Computed values

Q: What does HISS give for H_i defect in amorphous In-Ti oxide, cation ratio In:Ti = 5:1 (remark: a learned potential made the glass; not checked against measurements; leaves out levels buried in the valence band; some of its traps are shallow in r2SCAN, and may ionise in a larger cell)?
A: The standard deviation over sites of the filled Kohn-Sham defect level (charge -1, as a hydroxyl beside two trapped electrons) is 0.45 eV.

Task: estimate the HISS result for H_i defect in amorphous Sn-Zn oxide, cation ratio Sn:Zn = 1:1 (remark: a learned potential made the glass; not checked against measurements; leaves out levels buried in the valence band; some of its traps are shallow in r2SCAN, and may ionise in a larger cell).
Answer: standard deviation over sites of the filled Kohn-Sham defect level (charge -1, as a hydroxyl beside two trapped electrons) 0.53 eV

Task: estimate the HSE06 (relaxed in HSE06) result for one H atom captured in an O vacancy in a-AlSnZnO_x (Al:Sn:Zn = 1:2:4) (remark: a learned potential made the glass; not checked against measurements; leaves out levels buried in the valence band; some of its traps are shallow in r2SCAN, and may ionise in a larger cell).
Answer: standard deviation over sites of the filled Kohn-Sham defect level (charge -1) 0.21 eV

Q: What does HSE06 (relaxed in HSE06) give for V_O in amorphous In-Ga-Sn-O (In:Ga:Sn = 4:1:1 at. ratio) (remark: a learned potential made the glass; probably too shallow; leaves out levels buried in the valence band; some of its traps are shallow in r2SCAN, and may ionise in a larger cell)?
A: The standard deviation over sites of the filled Kohn-Sham defect level (charge 0) is 0.33 eV.

Task: estimate the DD-PBE0 result for O vacancy in amorphous In–Sn–O with a cation ratio In:Sn of 5:1 (remark: a learned potential made the glass; leaves out levels buried in the valence band; some of its traps are shallow in r2SCAN, and may ionise in a larger cell).
Answer: standard deviation over sites of the filled Kohn-Sham defect level (charge 0) 0.25 eV